{"compound": "manganese diselenide", "space_group": "P6₃/mmc, hexagonal", "method": "r2SCAN+rVV10", "remark": "not the ground state", "magnetic moment [Bohr magnetons per atom]": 1.0, "measured": "MnSe2 (P-3m1): saturation moment per atom = 1.3 μB (monolayer, film, approximate, MBE-grown on GaSe-seeded GaAs)"}